First-principles data

Q: What does DD-RSH-CAM with spin-orbit coupling give for y-YPS?
A: The calculated band gap is 9.06 eV.

Q: What does G0W0 with spin-orbit coupling give for ordered Ga₀.₈₇₅Al₀.₁₂₅P (space group F-43m)?
A: The calculated band gap is 2.38 eV.

Task: estimate the DFT (r2SCAN) result for β-BaZrP₂O₈.
Answer: calculated band gap 4.52 eV

Task: estimate the DFT (r2SCAN) result for Sc₄C₅ (space group Pbam).
Answer: calculated band gap 0.00 eV

Q: What does DFT (r2SCAN) give for Re₅Ta₄Hf (space group P4/mmm)?
A: The calculated band gap is 0.00 eV.

Task: estimate the hybrid DFT (HSE06) result for YMoN3 (space group C2/c).
Answer: calculated band gap 3.05 eV

Q: What does G0W0 with spin-orbit coupling give for silver fluosilicate (Ag₂SiF₆) (space group C2/m)?
A: The calculated band gap is 6.22 eV.

Task: estimate the hybrid DFT (HSE06) result for ZnCdMg₂S₄ (space group I-42m).
Answer: calculated band gap 3.47 eV